Calculated properties

crystal  space group  case  theory  result
ordered Sn₀.₅Ge₀.₅Se  R-3m, no. 166  +2.4% biaxial strain in the (0001) plane, other dimensions held  LDA  E_strain 11.65 meV atom⁻¹; mean biaxial stress (tension positive) 3.174 GPa
O₂Ti(B)  C2/m, no. 12  +0.8% biaxial strain in the (001) plane  Buckingham (force field)  E_strain 1.777 meV atom⁻¹; mean biaxial stress (tension positive) 2.932 GPa
ordered In₀.₅Ga₀.₅Se  -  sheet, -1.6% uniaxial strain in its plane, at right angles to a shortest lattice vector  PET-OMat-S (machine-learned potential)  E_strain 1.361 meV atom⁻¹; uniaxial stress as force per unit width (positive for tension) -0.819 N/m
BeO₂Zn  P3m1, no. 156  +0.75% biaxial strain in the (0001) plane  PET-MAD-S 1.6 (machine-learned potential)  E_strain 0.904 meV atom⁻¹; mean biaxial stress (tension positive) 2.047 GPa